Computed values

## Ga2TeSe [P63mc]
PBE+D3(BJ) results
hole mass (harmonic mean over directions): 0.150 m_e
shear modulus (Hill average): 17.02 GPa
Young's modulus (Hill average): 42.67 GPa
elastic constant C11: 78.01 GPa
elastic constant C12: 20.56 GPa

## tetragonal LaLuGa$_{2}$O$_{6}$ [P4/mmm, tetragonal]
DFT (PBE) results
remark: doubtful
hole mass (harmonic mean over directions): 0.886 m_e

## monoclinic Ga$_{2}$AlN$_{3}$ [Cm, monoclinic], ε$_{biax}$ = -1.5% in the (100) plane
DFT (PBE) results
hole mass (harmonic mean over directions): 0.552 m_e
energy relative to the unstrained cell: 5.683 meV/atom
mean in-plane stress, positive in tension: -5.329 GPa

## Cd2B2O5 [P-1]
DFT (PBE) results
remark: doubtful
hole mass (harmonic mean over directions): 4.109 m_e